r2SCAN meta-GGA gives Sc4OsCd3 (space group P4/mmm) a mean Bader basin volume (Sc) of 12.2 Å³, a mean Bader basin volume (Os) of 27.5 Å³ and a mean Bader basin volume (Cd) of 29.1 Å³. r2SCAN+rVV10 gives triclinic C16H48Si8 (space group P-1, triclinic) a mean Bader basin volume (Si) of 13.6 Å³, a mean Bader basin volume (C) of 14.5 Å³ and a mean Bader basin volume (H) of 7.3 Å³. r2SCAN+rVV10 gives orthorhombic TaBaTlS4 (space group Pnma, orthorhombic) a mean Bader basin volume (Tl) of 32.1 Å³, a mean Bader basin volume (Ba) of 26.6 Å³, a mean Bader basin volume (Ta) of 14.2 Å³ and a mean Bader basin volume (S) of 31.8 Å³. r2SCAN+rVV10 predicts that monoclinic HfF4·3H2O (space group P21/c, monoclinic) has a mean Bader basin volume (Hf) of 9.2 Å³, a mean Bader basin volume (O) of 17.0 Å³, a mean Bader basin volume (H) of 1.6 Å³ and a mean Bader basin volume (F) of 14.0 Å³. r2SCAN meta-GGA predicts that trigonal In2NbTi3C2 (space group P3m1, trigonal) has a mean Bader basin volume (Ti) of 10.2 Å³, a mean Bader basin volume (Nb) of 14.6 Å³, a mean Bader basin volume (In) of 24.9 Å³ and a mean Bader basin volume (C) of 13.1 Å³. r2SCAN meta-GGA gives tetragonal AlPdSr2O6 (space group I4/m, tetragonal) a mean Bader basin volume (Sr) of 15.0 Å³, a mean Bader basin volume (Pd) of 10.0 Å³, a mean Bader basin volume (Al) of 3.1 Å³ and a mean Bader basin volume (O) of 11.9 Å³. r2SCAN meta-GGA gives monoclinic Mo4W3V4 (space group C2/m, monoclinic) a mean Bader basin volume (V) of 10.9 Å³, a mean Bader basin volume (W) of 18.1 Å³ and a mean Bader basin volume (Mo) of 16.3 Å³. r2SCAN meta-GGA gives hexagonal RhCaO3 (space group P6322, hexagonal) a mean Bader basin volume (Ca) of 12.1 Å³, a mean Bader basin volume (Rh) of 11.1 Å³ and a mean Bader basin volume (O) of 14.5 Å³. r2SCAN+rVV10 gives K3ScCl6 (space group R-3) a mean Bader basin volume (K) of 21.5 Å³, a mean Bader basin volume (Sc) of 9.6 Å³ and a mean Bader basin volume (Cl) of 35.4 Å³. r2SCAN+U predicts that monoclinic RhCrO4 (space group P21/c, monoclinic) has a mean Bader basin volume (Cr) of 6.9 Å³, a mean Bader basin volume (Rh) of 10.6 Å³ and a mean Bader basin volume (O) of 10.6 Å³. r2SCAN meta-GGA gives monoclinic Ni8Ge2Si (space group C2/m, monoclinic) a mean Bader basin volume (Ni) of 10.9 Å³, a mean Bader basin volume (Ge) of 12.6 Å³ and a mean Bader basin volume (Si) of 10.9 Å³. r2SCAN+rVV10 gives hexagonal LuHCl2 (space group P63/mmc, hexagonal) a mean Bader basin volume (Lu) of 12.5 Å³, a mean Bader basin volume (H) of 6.5 Å³ and a mean Bader basin volume (Cl) of 27.2 Å³. r2SCAN+rVV10 gives cubic ordered In0.75Al0.25As (space group P-43m, cubic) a mean Bader basin volume (In) of 23.0 Å³, a mean Bader basin volume (Al) of 7.8 Å³ and a mean Bader basin volume (As) of 34.0 Å³. r2SCAN meta-GGA gives orthorhombic ZnRhRuZr (space group Pmmm, orthorhombic) a mean Bader basin volume (Zr) of 12.1 Å³, a mean Bader basin volume (Ru) of 18.3 Å³, a mean Bader basin volume (Rh) of 18.2 Å³ and a mean Bader basin volume (Zn) of 12.2 Å³. r2SCAN meta-GGA gives CaNi5Al7 (space group Imm2) a mean Bader basin volume (Ca) of 12.2 Å³, a mean Bader basin volume (Ni) of 19.3 Å³ and a mean Bader basin volume (Al) of 10.2 Å³. r2SCAN+rVV10 gives C12H8N2O6S (space group P21) a mean Bader basin volume (C) of 10.7 Å³, a mean Bader basin volume (H) of 5.9 Å³, a mean Bader basin volume (O) of 16.8 Å³, a mean Bader basin volume (N) of 6.7 Å³ and a mean Bader basin volume (S) of 6.8 Å³.